First-principles data

compound  case  functional  remark  energy change from the stoichiometric interface (relative to H2 at 0 K, uncorrected) [eV per H added]
polar orthorhombic Hf0.5Zr0.5O2(001) thin film (space group Pca2_1) with silicon-terminated CoSi2(001) top and bottom electrodes shorted together  8 cation planes thick, ordered alloy, fluorite-type CoSi2 strained to fit the film, abrupt single-domain model, polarization counted from cubic fluorite, with 1/2 H added for each outermost cation at its top interface, polarized toward the top interface  LDA on r2SCAN+rVV10 geometries  not checked against measurements; the electrode is strained by up to 5.1%; includes any change in the interface's reconstruction  0.22
hexagonal wurtzite Al0.67Sc0.33N(0001) slab between the Ti-terminated (111) surfaces of two TiN electrodes shorted together  8 cation planes thick, ordered alloy with zigzag chains of the rarer cation, rock-salt TiN strained to fit the film, abrupt single-domain model, with 1/3 H added for each outermost cation at its top interface, polarized away from the top interface  PBEsol on r2SCAN+rVV10 geometries  not checked against measurements; the electrode is strained by up to 5.6%; includes any change in the interface's reconstruction  -0.32
short-circuited Rh/o-Hf0.5Zr0.5O2/Rh heterostructure (polar Pca2_1 phase, all layers (111)-oriented)  6 cation planes thick, ordered alloy, fcc Rh strained to fit the film, abrupt single-domain model, polarization counted from cubic fluorite, with 1/2 H added for each outermost cation at its top interface, polarized toward the top interface  r2SCAN+rVV10  not checked against measurements; includes any change in the interface's reconstruction  -0.52
a shorted capacitor of polar (Pca21) ZrO2 (001) between Mo(110) electrodes  8 cation planes thick, bcc Mo strained to fit the film, abrupt single-domain model, polarization counted from cubic fluorite, with 1/2 H added for each outermost cation at its top interface, polarized away from the top interface  PBEsol on r2SCAN+rVV10 geometries  not checked against measurements; includes any change in the interface's reconstruction  -0.48